Simulation summary

When the (Cl_C–Ga_Si) defect complex in 4H-silicon carbide (4H polytype, charge 0, Cs symmetry) is calculated with RPBE at r2SCAN's lattice, the Cl–Si separation averaged over 2 neighbours of the defect's chlorine atom (96-site supercell, single-k-point sampling) is 2.276 Å.